First-principles data

Q: What does r²SCAN on r²SCAN+rVV10 geometries give for an N atom (bonded to 3 F, and to Zr of the surface) of intact adsorbed NF3 on OH-terminated m-ZrO2(-111) (4.5 bridging OH nm⁻²) (at a coverage of 0.75/nm²) (remark: at best metastable, as a reacted form is lower; less sure, as electrons probably drifted into a level that the hole pulls down)?
A: The Bader charge of N (with the core hole, counting its charge) is 0.48 e and the adsorbate's gain of Bader electrons with the core hole (which overstates the charge transfer) is 0.50.

Q: What does r²SCAN on r²SCAN+rVV10 geometries give for a surface N atom (bonded to H and 3 Ga; level with the adsorbate-free surface's top heavy atom) beside reacted HCl (split into Cl (on Ga) and H (on N)) on bare GaN(10-10) surface (at a coverage of 1.01/nm²) (remark: other products may be lower)?
A: The Bader charge of N (ground state) is -1.50 e and the Bader charge of N (with the core hole, counting its charge) is -1.32 e.

Task: estimate the r²SCAN on r²SCAN+rVV10 geometries result for an N atom (in C16H41N4Ta; bonded to H, 2 C and Ta; donating an H bond to O) of reacted Ta(NtBu)(NEt2)3 (turned into C16H41N4Ta (with H2 from the slab, on O)) on amorphous Al2O3 with 7.2 OH per nm² (coverage 0.45 per nm²) (remark: one small patch, and a learned potential made the glass; the surface is metastable, as it has a lower form; other products may be lower).
Answer: Bader charge of N (ground state) -1.24 e, Bader charge of N (with the core hole, counting its charge) -1.22 e and adsorbate's gain of Bader electrons with the core hole (which overstates the charge transfer) 0.11

Task: estimate the r²SCAN on r²SCAN+rVV10 geometries result for an N atom (bonded to 2 C and Hf) of intact adsorbed Hf(NMe2)4 on bare 4H-polytype SiC(11-20) (at a coverage of 0.93/nm²) (remark: partly dissociated, with a bond stretched by over 18%).
Answer: Bader charge of N (ground state) -1.28 e, Bader charge of N (with the core hole, counting its charge) -1.20 e and adsorbate's gain of Bader electrons with the core hole (which overstates the charge transfer) 0.32

Task: estimate the r²SCAN on r²SCAN+rVV10 geometries result for an N atom (in a molecule with no bond to the surface; bonded to 2 C and Hf; one of 3 alike) of intact adsorbed HfCp(NMe2)3 on (2×1)-reconstructed Si(100) surface with one Si–OH and one Si–H per dimer, all Si–OH on the same side of the row (at a coverage of 0.85/nm²) (remark: the surface is metastable, as it has a lower form).
Answer: Bader charge of N (ground state) -1.29 e, Bader charge of N (with the core hole, counting its charge) -1.20 e, adsorbate's gain of Bader electrons with the core hole (which overstates the charge transfer) 0.08 and range of the initial-state N 1s shifts over the like atoms (highest less lowest) 0.28 eV

Q: What does r²SCAN on r²SCAN+rVV10 geometries give for an N atom (bonded to C and W, and to Ti of the surface) of intact adsorbed W(NtBu)2(NMe2)2 on TiSi2(001) (Strukturbericht C54, clean surface) (at a coverage of 0.64/nm²) (remark: the thin slab distorts; the surface is metastable, as it has a lower form; partly dissociated, with a bond stretched by over 18%; a bond of the surface opens)?
A: The Bader charge of N (ground state) is -1.26 e, the Bader charge of N (with the core hole, counting its charge) is -1.20 e and the adsorbate's gain of Bader electrons with the core hole (which overstates the charge transfer) is 0.82.

Q: What does r²SCAN on r²SCAN+rVV10 geometries give for an N atom (in C2H6N; bonded to 2 C, and to Si of the surface) of reacted ZrCp(NMe2)3 (split into C9H17FN2Zr (with F from the slab, with no bond to the surface) and C2H6N (on Si)) on fluorine-terminated (101) surface of α-cristobalite SiO2 with 4.9 F atoms/nm² (at a coverage of 0.61/nm²) (remark: other products may be lower)?
A: The Bader charge of N (ground state) is -1.59 e, the Bader charge of N (with the core hole, counting its charge) is -1.35 e and the adsorbate's gain of Bader electrons with the core hole (which overstates the charge transfer) is 0.16.

Q: What does r²SCAN on r²SCAN+rVV10 geometries give for a surface N atom (bonded to H and Si, and to Si of the adsorbate; donating an H bond to N; level with the adsorbate-free surface's top heavy atom) beside the adsorbed product of the step N-Si(SiCl3)Cl2* + N2H4 → N-Si(SiCl3)Cl(NHNH2)* + HCl (earlier: Si2Cl6 binds at N-H and loses Cl as HCl; SiCl3 = trichlorosilyl) on β-Si3N4(0001) with 6.0 NH2 and 6.0 NH per nm² (coverage 0.67 per nm²) (remark: the product may have lower forms)?
A: The Bader charge of N (ground state) is -2.03 e and the Bader charge of N (with the core hole, counting its charge) is -1.60 e.

Task: estimate the r²SCAN on r²SCAN+rVV10 geometries result for an N atom (in C8H25N4Zr; bonded to H, 2 C and Zr) of reacted Zr(NMe2)4 (turned into C8H25N4Zr (with H from the slab, on O)) on (OH + H)/Si0.5Ge0.5(100) (Si–OH and Ge–H on each dimer, alternate sides of the row) (at a coverage of 0.82/nm²) (remark: one random arrangement of the alloy; other products may be lower).
Answer: Bader charge of N (ground state) -1.21 e, Bader charge of N (with the core hole, counting its charge) -1.22 e and adsorbate's gain of Bader electrons with the core hole (which overstates the charge transfer) 0.09

Q: What does r²SCAN give for Hf_Al–Ge_Al in wurtzite aluminum nitride (P6_3mc) (q = -2)?
A: The Bader charge of N (one atom 3.1 Å from the defect's centre) is -2.23 e, the Bader charge of Al (mean over 2 atoms 3.3 Å from the defect's centre) is 2.41 e, the Bader charge of N (one atom 3.4 Å from the defect's centre) is -2.30 e, the Bader charge of Al (one atom 3.7 Å from the defect's centre) is 2.44 e, the Bader charge of N (one atom 4.2 Å from the defect's centre) is -2.41 e and the Bader charge of N (one atom 4.3 Å from the defect's centre) is -2.40 e.

Q: What does r²SCAN on r²SCAN+rVV10 geometries give for an N atom (bonded to 2 C and Si, and to Hf of the surface; one of 2 alike) of intact adsorbed SiH(NMe2)3 on clean m-HfO2(-111) (at a coverage of 0.76/nm²)?
A: The Bader charge of N (ground state) is -1.46 e, the Bader charge of N (with the core hole, counting its charge) is -1.29 e, the adsorbate's gain of Bader electrons with the core hole (which overstates the charge transfer) is 0.19 and the range of the initial-state N 1s shifts over the like atoms (highest less lowest) is 0.30 eV.

Q: What does r²SCAN give for C_N–B_N in h-boron nitride (at the measured lattice, charge +3, atom: N with 4 B at 1.54 to 1.58 Å, 1.5 Å from the defect)?
A: The Bader charge of N (ground state) is -2.25 e and the change in the Bader charge of N (from the perfect crystal) is -0.03 e.

Q: What does r²SCAN on r²SCAN+rVV10 geometries give for an N atom (bonded to 2 H and C, and to Cu of the surface) of intact adsorbed tBuNH2 on clean (111) surface of copper (at a coverage of 1.14/nm²)?
A: The Bader charge of N (ground state) is -1.17 e, the Bader charge of N (with the core hole, counting its charge) is -1.26 e and the adsorbate's gain of Bader electrons with the core hole (which overstates the charge transfer) is 0.44.

Task: estimate the r²SCAN on r²SCAN+rVV10 geometries result for a surface N atom (bonded to 5 Ti, and to Si of the adsorbate; 0.4 Å above the adsorbate-free surface's top heavy atom) beside intact adsorbed SiBr4 on bare TiN(100) surface (at a coverage of 0.86/nm²) (remark: partly dissociated, with a bond stretched by over 18%; at best metastable, as a reacted form is lower).
Answer: Bader charge of N (ground state) -1.99 e and Bader charge of N (with the core hole, counting its charge) -1.62 e

Task: estimate the r²SCAN result for N_O–Hf_Al in rhombohedral perovskite lanthanum aluminate (charge +2, atom: N with 1 O at 1.55 Å, 1 Al at 1.91 Å, 1 Hf at 2.13 Å and 4 La at 2.48 to 3.31 Å, part of the defect).
Answer: Bader charge of N (ground state) -1.14 e

Q: What does r²SCAN on r²SCAN+rVV10 geometries give for an N atom (bonded to 2 C and Si) of intact adsorbed SiMe2(NMe2)2 on bare Al(111) (coverage 0.91 per nm²) (remark: the hole is probably overscreened in this small cell; a charge-transfer final state, so the main line may lie higher)?
A: The Bader charge of N (with the core hole, counting its charge) is -1.34 e and the adsorbate's gain of Bader electrons with the core hole (which overstates the charge transfer) is 0.55.

Task: estimate the r²SCAN on r²SCAN+rVV10 geometries result for an N atom (bonded to 2 C and Sn, and to Mg of the surface; one of 3 alike) of intact adsorbed Sn(NMe2)4 on bare MgO(100) surface (at a coverage of 0.71/nm²).
Answer: Bader charge of N (ground state) -1.25 e, Bader charge of N (with the core hole, counting its charge) -1.21 e, adsorbate's gain of Bader electrons with the core hole (which overstates the charge transfer) 0.16 and range of the initial-state N 1s shifts over the like atoms (highest less lowest) 0.17 eV

Task: estimate the r²SCAN on r²SCAN+rVV10 geometries result for an N atom (in H3N2; bonded to H and N, and to 3 Ti of the surface) of the adsorbed product of the step N2H4 → NHNH2* + H* (N2H4 dissociates at a bond to H) on clean (0001) surface of titanium (at a coverage of 0.84/nm²) (remark: the product may have lower forms).
Answer: Bader charge of N (ground state) -1.08 e, Bader charge of N (with the core hole, counting its charge) -1.02 e and adsorbate's gain of Bader electrons with the core hole (which overstates the charge transfer) 0.56